First-principles data

When RbLiCe2S4 [Cmcm] (600 K) is calculated with r²SCAN+rVV10, the median free path (heat carriers) is 19 nm, the median speed (heat carriers) is 2.2 km/s and the median lifetime (heat carriers) is 7.8 ps.